Computed values

InAl5As2P4 [P1] was studied in HSE06 (remark: doubtful: it includes the strain energy of another functional's geometry), where its E_mix (ref. Al5InP6 and Al5InAs6, both Cm) equals 3.735 meV atom⁻¹.